First-principles data

At the r2SCAN meta-GGA level, GeF3 (P42/mcm) shows an energy separation between the two highest valence bands of 0.44 eV.
According to HSE06 hybrid DFT, Tl3CeCl7 (Cm) has a calculated electronic band gap of 1.89 eV.